When In<sub>2</sub>GaAlS<sub>6</sub> [P-6m2] is calculated with PBE (remark: doubtful: it includes the strain energy of another functional's geometry), the formation enthalpy is -0.70 eV/atom.
When In<sub>4</sub>SeS<sub>3</sub> [Pm] is calculated with LDA, the formation enthalpy is -0.60 eV/atom.
We ran PBE on ScTi6Ta [P-6m2] and found that its formation enthalpy is 0.05 eV/atom.
We ran rSCAN on HfZrSe<sub>2</sub>Te<sub>2</sub> [P-3m1] (remark: doubtful: it includes the strain energy of another functional's geometry) and found that its formation enthalpy is -1.27 eV/atom.